We ran DFT (r2SCAN) on CaCl6Li2Pb (space group R3) ([0001] axis strained uniaxially by +1.5%) and found that its ΔE vs. the undeformed cell is 0.313 meV/atom and its uniaxial stress σ (positive in tension) is 0.372 GPa.
When BIr3Pb (space group R-3m) is calculated with MACE-MPA-0 (machine-learned potential) (remark: without LO-TO splitting), the highest-frequency Γ mode without LO–TO splitting is 523 cm-1.
We ran DFT-PBEsol on Eu3Pt4Sc (space group P4/mmm) and found that its DOS within ~0.2 eV of E_F is 2.853 states/eV per atom, its spin polarisation in the vicinity of the Fermi level is 88.13 %, its G_VRH is 33.04 GPa, its E_Hill is 89.20 GPa, its C11 is 134.7 GPa and its C12 is 78.97 GPa.
We ran DFT-PBEsol on NiAs-type scandium monotelluride (biaxial ε_∥ = -1.5%, (10-10) plane) and found that its cell volume per atom is 24 Å³/atom.
When ordered Sr0.5Ca0.5HfO3 (space group Pmn21) is calculated with SevenNet-0 (machine-learned potential), the formation energy per atom is -3.4 eV per atom.
When AsGa6P4Sb (space group C222) is calculated with PET-OMAD-S (machine-learned potential), the cell volume per atom is 22 Å³/atom.
We ran DFT (r2SCAN) on Hf2FeIr3 (space group Cmmm) and found that its total magnetic moment per atom is 0.5 μ_B/atom.
When LaMn2NSi (space group Cmcm) is calculated with hybrid DFT (HSE06), the calculated direct band gap is 0.148 eV, the largest on-site spin moment is 3.914 Bohr magnetons and the 50th-percentile optical transition energy is 2.362 eV.
When NaBeP (space group P63/mmc) is calculated with DD-RSH-CAM, the calculated bandgap is 2.4 eV.
When Pb3Cd2Se5 (space group R-3m) is calculated with hybrid DFT (HSE06), the calculated direct band gap is 1.120 eV.
We ran rMS-RPBEl on beta-beryllium nitride (biaxial ε_∥ = +3%, (0001) plane) and found that its direction-averaged hole mass m_h (harmonic mean) is 0.760 m_e, its ΔE vs. the undeformed cell is 19.57 meV/atom and its mean in-plane stress (negative in compression) is 14.51 GPa.
We ran DFT-PBEsol on AlPtW2 (space group Pmmm) (remark: without LO-TO splitting) and found that its highest-frequency Γ mode without LO–TO splitting is 349 cm-1.
We ran PET-OMAD-S (machine-learned potential) on AlIrLu (space group P-62m) (biaxial ε_∥ = -1.2%, (0001) plane) and found that its lowest optical phonon frequency at Γ (imaginary shown as negative) is 77.79 cm-1.
We ran hybrid DFT (HSE06) on PtS2SnTe2 (space group P2/m) and found that its calculated direct band gap is 0.704 eV.
We ran DFT-PBEsol on MnPt2Sn (space group Fm-3m) and found that its cell volume per atom is 16 Å³/atom.
We ran MACE-MPA-0 (machine-learned potential) on HfO6Si2 (space group C222) (at p = 5 GPa) and found that its cell volume per atom is 16 Å³/atom.
We ran DFT (r2SCAN) on MgPdAu6 (space group I4/mmm) (-2.4% biaxial strain in the (001) plane) (remark: doubtful: two programs disagree under PBEsol) and found that its cell length a is 3.946 Å, its average nearest-neighbor distance ⟨d_NN⟩ is 2.792 Å, its shortest center-to-vertex distance in the Pd coordination polyhedron is 2.790 Å and its distance from palladium to the furthest atom in its first coordination sphere is 2.858 Å.
We ran MGGAC on CsCrTe2 (space group R3m) (at 1.5 GPa) and found that its largest on-site spin moment is 3.271 Bohr magnetons.
When Sc2ZnSb4 (space group P-4m2) is calculated with MS0, the DOS within ~0.2 eV of E_F is 0.311 states/eV per atom.
When Cu6Fe2GeS8 (space group P-4m2) is calculated with DFT-PBEsol (remark: not the ground state), the DOS within ~0.4 eV of E_F is 0.457 states/eV per atom, the spin polarisation in the vicinity of the Fermi level is 17.72 % and the largest on-site spin moment is 2.055 Bohr magnetons.
We ran PET-OMat-S (machine-learned potential) on B4Cr2InTa (space group Pmmm) and found that its formation energy per atom is -0.3 eV per atom.
When O6PbPdSe2 (space group C2/c) is calculated with hybrid DFT (HSE06), the mean bond length between the Pb site and its 8 nearest neighbours is 2.721 Å.
We ran DFT-PBEsol on AgNi (space group P4/mmm) and found that its bulk modulus is 160 GPa.
We ran vdW-DF-C09 on C3H3BrO2 (space group Cmc21) (at p = 2 GPa) and found that its calculated bandgap is 2.8 eV.